DFT results

[r2SCAN on r2SCAN+rVV10 geometries] clean Mo(110), surface Mo atom (bonded to 10 Mo, and to In of the adsorbate; level with the adsorbate-free surface's top heavy atom; one of 4 alike) beside reacted InMe3 (split into CH3In (on Mo) and 2 × CH3 (on Mo)), 0.89 nm⁻² coverage (remark: other products may be lower): net Bader charge of the molybdenum atom in the ground state = -0.07 e, final-state Bader charge of Mo, including the core-hole charge = -0.53 e, highest minus lowest initial-state Mo 3d5/2 core-level shift (CLS) among like atoms = 0.22 eV